First-principles data

CdZr(001) (P4/nmm), 8.9 Å thick layer | GGA-PBEsol | density of states within about 0.2 eV of the Fermi level 1.353 states/eV per atom
Ga4Al2FeY2 (I4/mmm) | GGA-PBEsol | volume 17.6 Å³/atom
Zn6S2SeTe3 (Cm), neutral Se on the Te site (Se_{Te}) (site 2 of 3), 36-atom supercell, elemental reference states | r2SCAN+D4 | formation energy -0.62 eV
aluminum diboride (AlB2) (P6/mmm), (10-11) surface, 10.2 Å thick layer | r2SCAN meta-GGA (remark: doubtful) | work function 4.28 eV
Ag5Se (P-62m), neutral Ag vacancy (next to 10 Ag and 2 Se), 36-atom cell, Ag-rich | DFT-LDA (remark: doubtful: it includes the strain energy of another functional's geometry) | formation energy 0.86 eV
PtLa2Se(11-20) (P63/mmc), 4.1 Å thick layer | PET-OMAD-S (machine-learned potential) | surface energy 0.75 J/m2
NiCoFeMn (P3m1) | r2SCAN meta-GGA (remark: doubtful; without LO-TO splitting) | highest zone-center phonon 292 cm-1
InAl2NAs2 (P3m1), (11-20) surface, 9.6 Å film | r2SCAN+rVV10 | theoretical smallest direct gap 0.901 eV
Ga2HfY2 (P4/mbm) | r2SCAN meta-GGA | formation energy -0.54 eV/atom
ilmenite cadmium metastannate, neutral Cd on the Sn site (Cd_{Sn}), 40-atom simulation cell | BEEF-vdW | net spin moment of the cell 1.999 μB | largest spin moment on one atom 0.220 μB
AlCuPt (P-3m1) | GGA-PBEsol | lowest optical phonon at the zone centre (negative if imaginary) 65.83 cm⁻¹
CdSbO3 (R3), neutral Cd vacancy (site 2 of 2), 30-atom cell | r2SCAN+rVV10 (remark: doubtful) | net spin moment of the cell 0.250 μB | largest spin moment on one atom 0.040 μB
Sn2OFBr (Cmme) | r2SCAN meta-GGA | formation energy -1.55 eV/atom
Cd3PbSe2Te2 (Cm), Cl-on-Se substitution (Cl_{Se}) (4-fold site), on 1 of 8 sublattice sites | GGA-PBEsol | substitution energy 0.04 eV
Pt6Mg2B (P4/mmm) | HSE06 hybrid DFT | density of states within about 0.4 eV of the Fermi level 0.400 states/eV per atom
Zn2WO4 (C2/c) | r2SCAN meta-GGA | volume 13.4 Å³/atom
Al3Ni3PtCo(110) (P4mm), 8.0 Å thick layer | r2SCAN+rVV10 (remark: doubtful: it includes the strain energy of another functional's geometry) | surface energy 2.26 J/m2
Hf5C4N (C2/m) | GGA-PBEsol | theoretical band gap 0.00 eV
1T-platinum diselenide, Sn-on-Pt substitution (Sn_{Pt}), on 1 of 9 sublattice sites | DFT-LDA | density of states within about 0.4 eV of the Fermi level 0.177 states/eV per atom
In4AlN2As3 (P1), neutral As vacancy (site 1 of 3), 30-atom cell | HSE06 hybrid DFT | density of states within about 0.4 eV of the Fermi level 0.103 states/eV per atom
Ga8P5Sb3 (R3), neutral Ga vacancy (V_{Ga}) (next to 4 P), 32-atom supercell, elemental reference states | GGA-PBEsol | formation energy 2.29 eV
AuLaN (P4/nmm), neutral Au vacancy (V_{Au}), 24-atom simulation cell | AM05 | density of states within about 0.4 eV of the Fermi level 0.248 states/eV per atom
CuSrSF (P4/nmm), P-on-S substitution (P_{S}), on 1 of 8 sublattice sites | r2SCAN meta-GGA | lattice constant a 3.938 Å | lattice constant c 8.710 Å | mean distance from the doped site to its 4 nearest neighbours 2.304 Å | change in volume per atom 0.692 %
NbZr2Se6 (C2/m), freestanding sheet, 1 ML | r2SCAN+D3(BJ) (remark: doubtful) | work function 5.23 eV
Ga2In3N2Sb3 (C2) | N12 | volume 23.0 Å³/atom
Ba3NF3(010) (P21/m), 10.0 Å thick layer | HISS | ionization potential 2.69 eV
Sc4As3S (Cmmm), In-on-Sc substitution (In_{Sc}) (next to 4 As and 2 S), on 1 of 16 sublattice sites | r2SCAN meta-GGA | density of states within about 0.4 eV of the Fermi level 0.287 states/eV per atom
InPt2ScSr (I-4m2), Mg-on-In substitution (Mg_{In}), on 1 of 5 sublattice sites | r2SCAN+SOC | density of states within about 0.4 eV of the Fermi level 0.576 states/eV per atom
TiNaCs2F6 (Fm-3m) | GGA-PBEsol | magnetic moment 0.10 μB/atom
cubic pyrochlore calcium pyrotantalate, Pd-on-Ca substitution (Pd_{Ca}), on 1 of 8 sublattice sites | HSE06 hybrid DFT | theoretical widest gap near the Fermi level 2.251 eV | theoretical gap between filled and empty levels 2.251 eV
SnSSe (Pmc21) | HSE06+D3(BJ) | onset of strong absorption (10 per μm) 2.629 eV | reflectance at 589 nm 27.08 % | refractive index at 589 nm 3.169 | extinction coefficient at 589 nm 0.056 | refractive index at 193 nm 2.584 | extinction coefficient at 193 nm 2.468
AlRh2Mg2(100) (P4/mbm), 12.6 Å thick layer | r2SCAN+rVV10 | work function 3.71 eV